HfV5Nb2Co4 (I4/mmm) by r²SCAN (remark: doubtful: the reference from which the result counts may be unsound) → energy of mixing from V3NbCo2 and Hf3NbCo2 in the P4/mmm structure -34.10 meV/atom